{"compound": "In-Ga-O in the amorphous phase (In:Ga at. ratio 3:1)", "system": "O atom (neighbours Ga at 1.91 Å (which has 4 O), In at 2.25 Å (5 O), In at 2.26 Å (5 O), In at 2.53 Å (6 O); 3.18 Å from the defect) at an O vacancy (charge +2; the missing O was bonded to 2 In and 2 Ga; nearest metals Ga at 2.3 Å, In at 2.3 Å, Ga at 2.4 Å, In at 2.6 Å and Ga at 3.4 Å)", "method": "LAK on r2SCAN geometries", "remark": "such values missed their lab check; a learned potential made the glass; includes a lasting rearrangement of the glass", "electric quadrupole coupling constant C_Q of the O-17 nucleus [MHz]": 2.70, "EFG asymmetry parameter η": 0.80}
{"compound": "dissociation of adsorbed SiBr2N(CH3)2 to adsorbed SiBrN(CH3)2 and Br on Sc/Si-terminated ScSi(010) (unit cell with c < a < b)", "method": "rev-vdW-DF2", "remark": "this method missed its lab check; a reactant or product has no intact minimum; further bonds break past the saddle", "activation energy from the adsorbed reactant [eV]": 0.10}